Calculated properties

monoclinic Hf5O2N5 (C2/m) by isotropic Eliashberg theory in r2SCAN => isotropic Eliashberg Tc 0.3 K
cubic Tm6YS8 (Fm-3m) by DFT (r2SCAN) (remark: 4f moments left out) => magnetic moment 0.0 μB/atom
monoclinic MnSiP5 (Cm) by DFT-PBEsol => shear elastic modulus 111 GPa, Young's modulus 264 GPa
tetragonal Ni2Cu4Ga6Al3 (P4/mmm), (001) surface, spin-restricted by DFT (r2SCAN) => electron work function 4.7 eV